First-principles data

## low-density a-InGaZnO₄ model with ρ = 5.53 g·cm⁻³, Zn atom (neighbours O at 1.94, 1.97, 2.04, 2.18 and 2.26 Å; nearest metal Zn at 2.81 Å; 4.53 Å from the defect) at an O vacancy (charge +1; the missing O was bonded to 1 In, 1 Ga and 1 Zn; nearest metals Ga at 1.9 Å, In at 2.1 Å, Zn at 2.7 Å, Zn at 2.8 Å and Zn at 3.4 Å)
LAK on r2SCAN geometries results
remark: a learned potential made the glass; it may ionize in a larger cell; this form is never the stable one in HSE06
s-projected atomic spin population (PAW sphere): 0.006 electrons
p contribution to the atom's net spin in its projector augmented-wave (PAW) sphere: 0.004 electrons
d contribution to the atomic spin moment inside the PAW sphere: 0.002 electrons